Calculated properties

Crystal & Symmetry & Theory & Result \\
\hline
trigonal Cr$_{3}$Si$_{11}$O$_{16}$Se$_{9}$ & P$\bar{3}$m1 & r²SCAN+rVV10 & shear modulus 18 GPa; Young's modulus 49 GPa \\
BaRhSb & P213 & r²SCAN & density 6.87 g/cm³; cohesive energy 4.25 eV/atom; states at Fermi level 0.25 per eV per atom \\
orthorhombic RbPS$_{3}$ & C222$_{1}$ & HSEsol & magnetic moment 0.00 μB per atom \\
AmCmO3 & P3m1 & r²SCAN & density 11.99 g/cm³; energy above competing phases 16 meV/atom; cohesive energy 6.26 eV/atom \\